Q: What does r2SCAN meta-GGA give for GaAlO3 in R32?
A: The conduction-band density-of-states effective mass is 0.34 m_0, the effective density of states in the conduction band at 300 K is 5e+18 per cm³, the energy separation between the two lowest conduction bands is 3.50 eV, the effective mass of a hole (m*h) is 2.7 m_0, the hole density-of-states effective mass is 8.0 m_0 and the effective density of states in the valence band at 300 K is 5.7e+20 per cm³.

Q: What does r2SCAN meta-GGA give for HfNiPtCu in I-4m2, #119?
A: The elastic modulus c11 is 245 GPa, the elastic modulus c12 is 176 GPa, the elastic modulus c13 is 162 GPa, the elastic modulus c33 is 302 GPa, the elastic modulus c44 is 94.4 GPa and the elastic modulus c66 is 115 GPa.

Q: What does r2SCAN meta-GGA give for InSn4S5 in I4/m, #87?
A: The ratio of absorption cross-section to particle volume for a small sphere suspended in water at wavelengths of 400 to 700 nm is 9.9 μm²/μm³ and the ratio of absorption cross-section to particle volume for a small sphere suspended in water at wavelengths of 700 to 1350 nm is 3.6 μm²/μm³.

Q: What does r2SCAN meta-GGA give for LaScS3 in Pnma, #62?
A: The 5d orbital population per La atom (occupied states) is 1.7, the 4f orbital population per La atom (occupied states) is 0.2, the band center ε_4f − E_VBM of occupied La states is -1.52 eV, the 3d orbital population per Sc atom (occupied states) is 1.6, the 3p orbital population per S atom (occupied states) is 4.8 and the band center ε_3p − E_VBM of occupied S states is -2.04 eV.